compound; symmetry; system; functional; remark; result
MoCr₂Ge; No. 40; -2% (010) biaxial strain; DFT (r2SCAN); -; cell volume per atom 12.6 Å^3/atom
DyRu₂BP; No. 63; -; MACE-MPA-0 (machine-learned potential); -; formation enthalpy -0.73 eV/atom
Sn4SSe6Te; P3m1; +1.5% uniaxial strain along [11-20]; DFT-LDA; -; N(E) within ~0.4 eV of E_F 0.168 states/eV per atom
BaPd3Ge; I4mm; -; optB88-vdW; doubtful: it includes the strain energy of another functional's geometry; formation enthalpy -0.64 eV/atom
TaW3S4Te4; Pm; -; rev-vdW-DF2; -; N(E) within ~0.4 eV of E_F 0.300 states/eV per atom
Li₂HgSnS₂Se₂; No. 42; -; hybrid DFT (HSE06); -; calculated E_g 1.95 eV
C₂₂H₈S₆; No. 2; -; r2SCAN+rVV10; -; calculated E_g (direct) 1.078 eV
Mo2VReS8; Imm2; -2.4% biaxial strain in the (010) plane; r2SCAN+rVV10; -; directionally averaged hole effective mass (harmonic mean) 1.002 m_e
Sn₄Si₇C; No. 156; -; PET-MAD-S 1.6 (machine-learned potential); -; cell volume per atom 23.2 Å^3/atom
WCr₂PtC; No. 123; +1% (001) biaxial strain; r2SCAN+rVV10; -; magnetic moment 0.00 μ_B/atom
AgCuHgSnTe₄; No. 82; under uniaxial strain of -3% in the [100] direction; DFT (PBEsol); -; cell volume per atom 31.0 Å^3/atom
Hf5TaAg2; P-4m2; +2.4% uniaxial strain along [001]; PET-MAD-S 1.6 (machine-learned potential); -; cell volume per atom 20.0 Å^3/atom
HfZr₄N₅; No. 139; -1.2% (001) biaxial strain; AM05; -; N(E) within ~0.2 eV of E_F 0.315 states/eV per atom
Ge₂SeTe; -; nanosheet, biaxial strain ε_∥ = +1.5%; DFT-LDA; doubtful; CBM depth below vacuum 3.89 eV
BiInTe3; R3m; -; RPA@r2SCAN; -; formation enthalpy -0.29 eV/atom
Nb₃ZrBi₂P₂; No. 156; -; DFT (r2SCAN); -; bulk elastic modulus 127 GPa